DFT results

## Cl-covered Si(001)-2×1, reaction SiH3(g) + Cl* → SiH3Cl(g) (abstraction by a radical) at a surface Si atom, 2.36 nm² cell
transition-state theory on RPBE//r2SCAN+rVV10 results
remark: r2SCAN+rVV10 missed its lab check on barriers; a barrierless path may exist
log10 of the rate of crossing the barrier in s⁻¹ (from the gas at 1 Torr, per free site, 400 °C): 1.6
log10 of the rate of crossing the barrier in s⁻¹ (from the gas at 1 Torr, per free site, 600 °C): 2.1
log10 of the rate of crossing the barrier in s⁻¹ (from the gas at 1 Torr, per free site, 800 °C): 2.5
log10 of the rate of crossing the barrier in s⁻¹ (from the gas at 1 Torr, per free site, 1000 °C): 2.8

## hydroxylated (101) surface of α-cristobalite SiO2, 4.9 OH nm⁻², all single silanols, reaction O-BCl2* + H → O-BCl* + HCl (ligand's removal by a hydrogen atom; following O-H* + BCl3 → O-BCl2* + HCl; the grafted B is bonded to one O of the surface), A = 1.63 nm² per surface cell
transition-state theory on r2SCAN+rVV10 results
remark: not checked against measurements
log10 of the rate of crossing the barrier in s⁻¹ (from the gas at 1 Torr, per free site, 100 °C): -5.3
log10 of the rate of crossing the barrier in s⁻¹ (from the gas at 1 Torr, per free site, 200 °C): -3.0
log10 of the rate of crossing the barrier in s⁻¹ (from the gas at 1 Torr, per free site, 300 °C): -1.6
log10 of the rate of crossing the barrier in s⁻¹ (from the gas at 1 Torr, per free site, 400 °C): -0.5

## clean Ge(3 ML)/Si(001)-(2×1), reaction Ge2H6(g) → GeH3* + GeH3* (dissociative adsorption; the two halves go to facing atoms of two dimer rows) at whichever two nearby dimer atoms give the lowest path (bare Ge and bare Ge), A = 2.36 nm² per surface cell
transition-state theory on RPBE//r2SCAN+rVV10 results
remark: r2SCAN+rVV10 missed its lab check on barriers
log10 of the rate of crossing the barrier in s⁻¹ (from the gas at 1 Torr, per free site, 400 °C): -7.2
log10 of the rate of crossing the barrier in s⁻¹ (from the gas at 1 Torr, per free site, 600 °C): -5.1
log10 of the rate of crossing the barrier in s⁻¹ (from the gas at 1 Torr, per free site, 800 °C): -3.8
log10 of the rate of crossing the barrier in s⁻¹ (from the gas at 1 Torr, per free site, 1000 °C): -2.9